Calculated properties

Zr<sub>2</sub>InN MAX phase / AM05 (remark: doubtful: it includes the strain energy of another functional's geometry) / formation energy per atom: -1.3 eV/atom
CoAg<sub>7</sub> [Fm-3m, No. 225] / DFT-r2SCAN (remark: not the ground state) / formation energy per atom: 0.1 eV/atom
Co<sub>2</sub>Al<sub>2</sub>Cu [R3m, No. 160] / vdW-DF2 (remark: doubtful: it includes the strain energy of another functional's geometry) / formation energy per atom: -0.1 eV/atom
SnGe<sub>2</sub>SeTe<sub>2</sub> [Cm, No. 8] / DFT-r2SCAN / formation energy per atom: -0.1 eV/atom
tiemannite (HgSe) / AM05 / formation energy per atom: -0.3 eV/atom; vs experiment: formation enthalpy -10.4 kcal/mol (298 K)
Ca<sub>4</sub>Pd<sub>2</sub>Au [R-3m, No. 166] / PET-OMAD-S (machine-learned potential) / formation energy per atom: -0.6 eV/atom
ordered Hf<sub>0.8</sub>Zr<sub>0.2</sub>S<sub>2</sub> [P-3m1, No. 164] / rev-vdW-DF2 / formation energy per atom: -1.7 eV/atom
ScCoGeC [Pmc21] / BEEF-vdW (remark: doubtful: it includes the strain energy of another functional's geometry) / formation energy per atom: 0.0 eV/atom
La2RuGa10 [I4/mmm] / MACE-MPA-0 (machine-learned potential) / formation energy per atom: -0.5 eV/atom
TaNb<sub>2</sub>W<sub>3</sub>Al<sub>2</sub> [C2, No. 5] / revTPSS (remark: doubtful: it includes the strain energy of another functional's geometry) / formation energy per atom: -0.1 eV/atom
ScPtCuGa [F-43m, No. 216] / RPA@r²SCAN / formation energy per atom: -0.7 eV/atom
Cs<sub>2</sub>MnF<sub>5</sub> [P4/mmm, No. 123] / rSCAN (remark: not the ground state; doubtful: it includes the strain energy of another functional's geometry) / formation energy per atom: -3.0 eV/atom
BaBiSbO6 [P312] / DFT-r2SCAN / formation energy per atom: -1.8 eV/atom
VNi<sub>3</sub>Se<sub>4</sub> [Ima2, No. 46] / PET-OMat-S (machine-learned potential) / formation energy per atom: -0.3 eV/atom
SrBi<sub>2</sub>HfO<sub>6</sub> [R3, No. 146] / DFT-HSE06 / formation energy per atom: -2.3 eV/atom
Mg<sub>3</sub>RuPd<sub>2</sub>Sn<sub>3</sub> [P-62m, No. 189] / DFT-HSE06 (remark: doubtful: it includes the strain energy of another functional's geometry) / formation energy per atom: -0.5 eV/atom